Simulation summary

trirutile-type nickel tantalate by HLE16 => net magnetic moment μ 0.22 μB per atom
rhombohedral Hf3VTe8 (No. 166) by GAM (remark: doubtful) => net magnetic moment μ 0.00 μB per atom
Mn2AlSi (P4/mmm), (110) surface, 4.1 Å film by r2SCAN+rVV10 => net magnetic moment μ 1.60 μB per atom
(110) tetragonal Zr3Fe2Rh surface (No. 123), 9.0 Å film by HSE06 hybrid DFT => net magnetic moment μ 0.42 μB per atom
monoclinic MgZr3Co3Ru (No. 8) by DFT (PBEsol) => net magnetic moment μ 0.13 μB per atom
NaFeGe2O6 (C2/c), (001) surface, 10.5 Å film by MS1 (remark: not the ground state) => net magnetic moment μ 0.50 μB per atom
tetragonal CoPt5 (No. 123) by HSE06 hybrid DFT => net magnetic moment μ 0.73 μB per atom
hexagonal vanadium(IV) selenide (No. 187), 2D slab, 4 layers by SCAN+rVV10 => net magnetic moment μ 0.33 μB per atom
(100) tetragonal FeCoPtNi surface (No. 119), 3.7 Å film by r2SCAN meta-GGA => net magnetic moment μ 1.66 μB per atom
A15 elemental iron by DFT (PBEsol) => net magnetic moment μ 2.04 μB per atom; vs measured: Fe (cubic): saturation moment per atom 2.23 μB
(110) rocksalt americium monophosphide surface, 8.0 Å film by PBEsol+D4 => net magnetic moment μ 3.00 μB per atom
YMnGe (P4/nmm), (001) surface, 14.3 Å film by HSE06 hybrid DFT => net magnetic moment μ 1.23 μB per atom
monoclinic Fe2Rh4Pt3 (No. 12) by r2SCAN meta-GGA (remark: not the ground state) => net magnetic moment μ 1.11 μB per atom
tetragonal Sc4Co3Ge (No. 123) by r2SCAN meta-GGA => net magnetic moment μ 0.18 μB per atom
(101) tetragonal PrFe2Si2 surface (No. 139), 7.3 Å film by DFT (PBEsol) => net magnetic moment μ 0.76 μB per atom
VNbO4 (I41/a) by r2SCAN+D3(BJ)-ATM => net magnetic moment μ 0.33 μB per atom
Co5RuNi6Cu3 (P31m) by r2SCAN meta-GGA => net magnetic moment μ 0.93 μB per atom
HfCo4As2 (P42/mnm), (100) surface, 10.4 Å film by r2SCAN meta-GGA => net magnetic moment μ 0.95 μB per atom
monoclinic K2MoCl4Br2 (No. 12) by DFT-LDA => net magnetic moment μ 0.22 μB per atom
(001) tetragonal FeAuZn surface (No. 129), 9.5 Å film by DFT (PBEsol) => net magnetic moment μ 0.73 μB per atom
tetragonal HoRu2Si2 (No. 139) by DFT (PBEsol) => net magnetic moment μ 0.75 μB per atom
(11-20) trigonal V2CoNi2Si4 surface (No. 156), 7.5 Å film by r2SCAN+rVV10 => net magnetic moment μ 0.44 μB per atom
tetragonal MnGaSn (No. 139) by v2-sregTM => net magnetic moment μ 0.74 μB per atom
hexagonal erbium metal (No. 194) by DFT-LDA => net magnetic moment μ 2.26 μB per atom; vs measured: saturation moment per atom 9.1 μB
BaMnP (P4/nmm), (100) surface, 5.7 Å film by HSE06 hybrid DFT => net magnetic moment μ 1.09 μB per atom
monoclinic VSn3S3Se5 (No. 6), 2D slab, 2 layers by HSEsol => net magnetic moment μ 0.08 μB per atom
cubic Fe12Co3Ni (No. 221) by HSE06 hybrid DFT => net magnetic moment μ 2.48 μB per atom
(010) orthorhombic Ti3MoCo2Si3 surface (No. 38), 5.4 Å film by DFT (PBEsol) => net magnetic moment μ 0.12 μB per atom
1T-chromium ditelluride, 2D slab, 2 layers by DFT (PBEsol) => net magnetic moment μ 0.81 μB per atom
(101) tetragonal Zr5Fe4Rh surface (No. 123), 6.2 Å film by r2SCAN meta-GGA => net magnetic moment μ 0.48 μB per atom
rhombohedral Hf2VS6 (No. 148), 2D slab, 2 layers by r2SCAN+D3(BJ) => net magnetic moment μ 0.11 μB per atom
tetragonal CaLaCo4As4 (No. 123) by HSE06 hybrid DFT => net magnetic moment μ 0.41 μB per atom